InHgO (space group Cmme, orthorhombic), at 9 gigapascals / PET-OMat-S (machine-learned potential) / volume: 18 Å³ per atom